Simulation summary

* diamond (carbon), substitutional germanium adjacent to a carbon self-interstitial, charge -1, Cs symmetry, local vibrational mode: the 3rd highest of 5 found about its light atoms, mostly of atoms other than the defect's C: PBEsol at r2SCAN's lattice (remark: the defect has a further local mode, which wasn't calculated) harmonic frequency 1444 1/cm
* bare (110) surface of RuAl, ordered monolayer of the carboxylic acid C12H24O3 (R-COOH → RCOO* + ½ H2, R = 11-hydroxyundecyl), 3.19 molecules per nm², 2 per cell: BEEF-vdW on rev-vdW-DF2 geometries (remark: not checked against measurements; r2SCAN+rVV10's magnetism here may be an artefact) grafting energy per molecule from the vapour onto the ungrafted surface (favourable when negative) -1.71 eV, work function of the bare surface 4.91 eV
* F on O's site in amorphous In-Zn oxide (In:Zn = 1:2): HSE06 (relaxed in HSE06) (remark: a learned potential made the glass; not checked against measurements; some of the neutral vacancies are shallow in r2SCAN, and may ionise in a larger cell) standard deviation over sites of the Fermi level, counted upwards from the conduction band minimum, at which the ion takes two electrons and parts into a neutral O vacancy and a distant ion (charge +1) 0.24 eV
* near-interfacial V_O in an amorphous La2O3/HfO2 bilayer, both layers amorphous, 0.4 Å into the amorphous HfO2 from interface 2, at a site bonded to 3 Hf + 1 La: HSE (remark: one site in one model; the glass itself may hold the carrier; this method missed its lab check) vertical CTL (0 → -1) referenced to the VBM of a-La2O3 4.89 eV, reorganization energy in the final charge state, q = 0 → -1 0.74 eV, vertical CTL (-1 → 0) referenced to the VBM of a-La2O3 3.23 eV, reorganization energy in the final charge state, q = -1 → 0 0.93 eV, configuration coordinate displacement ΔQ for the 0/-1 transition 3.9 amu^½ Å
* niobium (Nb) in Im-3m, substitutional lithium: GGA-PBEsol (remark: a doubtful electronic state; this method missed its lab check) relaxation volume ΔV_rel -2.9 Å³
* amorphous MgSiO3, reaction Si-O + HBr → Si-Br + H-O of one molecule with one Si-O bond, at one 1.64 Å bond picked for a low transition state, with the attacked Si bonded to 4 O, and the leaving O to 1 Si and 2 Mg at angles of 116° and 134° to the bond: rev-vdW-DF2 on r2SCAN+rVV10 geometries (remark: the same calculation in r2SCAN+rVV10 missed its lab check on reaction energies; a learned potential made the glass; other bonds change too; the search is unsure in glasses with a metal) energy of the product minus that of the free molecule plus the empty glass 1.11 eV
* MoS2 (2H polytype, P63/mmc) containing 7.7×10²⁰ Sn atoms per cm³ on 4.17% of its Mo lattice sites, bulk layered crystal, periodic array of neutral dopants, at the undoped r2SCAN+rVV10 lattice, site symmetry mm2, no spin-orbit coupling: r2SCAN on r2SCAN+rVV10 geometries (remark: not checked against measurements; another form is close in energy, and other methods may prefer it; its carriers are neither clearly free nor bound; the valence band edge is ill-defined) doping-induced energy shift of the lowest VBM sublevel, minority spin -0.457 eV, spectral weight of the lowest minority-spin level formed by the splitting of the top of the valence band 14 %, energy shift on doping of the second-lowest component of the split valence band maximum in the minority-spin channel -0.139 eV, spectral weight of the second-lowest-energy component of the split valence band maximum in the minority-spin channel 18 %, shift of the third-lowest sublevel of the split valence band maximum upon doping, minority-spin channel 0.018 eV, minority-spin spectral-weight fraction of the third-lowest VBM-derived level 57 %
* polar Pca2₁ HfO2 with cation-site Gd and anion-site F fractions of 12.5% and 6.25% respectively, stress-free, one quasi-random Hf28Gd4O60F4 cell, uniform polarization reversal through the tetragonal structure: r2SCAN+rVV10 (remark: this method missed its lab check; real films switch at far lower fields) homogeneous-switching coercive field from the path's steepest slope, forward 18.4 MV/cm, E_c,int from the path's maximum slope, backward direction 13.9 MV/cm
* the fourth transition state in the aqueous cleavage of the Si-N bond of Si(CH3)(NH2)2-NHSiH3 (a cluster model of SiCN) by F⁻ with NH4⁺, 3 further explicit waters, etchant at 1 mol/L, its parts already together, associative path; at this point: Si-N breaks: ωB97M-V/SMD//B3LYP-D4 Wiberg bond index (WBI) for the Si-N bond to the departing group 0.18, central Si atomic charge (IAO) 1.75 e, IAO charge on the leaving N -0.98 e
* amorphous In-Ga oxide (In:Ga = 1:1), O atom (bonded to 4 In at 2.07 to 2.25 Å), defect-free, quenched sample 8: HSE06 on r2SCAN geometries (remark: such values missed their lab check; a learned potential made the glass; the sign means little, as η is near 1) ¹⁷O quadrupolar coupling constant C_Q -2.78 MHz
* hexagonal La2O3 in P-3m1, Hf on La's site next to a vacancy of O, charge 0, spin 1/2, on the O site with 4 La at a mean 2.39 Å, about Cs symmetry, nucleus: O with 1 Hf at 2.04 Å and 3 La at 2.38 to 2.47 Å, 2.45 Å from the atom with the most spin, mean of 2 alike: PBEsol on HSE06 geometries (remark: this charge is never the stable one; the sign means little, as η is near 1) nuclear quadrupole coupling constant of ¹⁷O 0.64 MHz
* Ti3SiC2 in P63/mmc, interstitial V: RPBE on r2SCAN geometries (remark: not checked against measurements) solution energy of V relative to bulk V 1.96 eV